Calculated properties

Q: What does ωB97M-V//r²SCAN+rVV10 give for the reaction HfCp(NMe2)3 → Hf(C5H5)(NMe2)2* + NMe2* (HfCp(NMe2)3 = (cyclopentadienyl)tris(dimethylamido)hafnium) on hydroxylated m-HfO<sub>2</sub>(-111) (2.3 terminal OH/nm², 2.3 bridging OH/nm²) (supercell area of 1.31 nm²) (remark: not checked against measurements)?
A: The reaction energy (from the separated reactants to the adsorbed products, with the surface annealed) is -2.46 eV.